Simulation summary

orthorhombic SrCaH4 [Pmc2_1, #26]
functional: DFT (PBEsol)
static k value: 11

CuAu-ordered AlGaN2
functional: PET-OMat-S (machine-learned potential)
G_Hill: 115.2 GPa
aggregate Young's modulus Y (VRH): 284.8 GPa
energy of mixing ΔE_mix (reference states: GaN and AlN, both in space group F-43m): 1.529 meV per atom
ν (Hill average): 0.236
polycrystalline P-wave velocity: 8.490 km/s
polycrystalline shear wave velocity: 4.989 km/s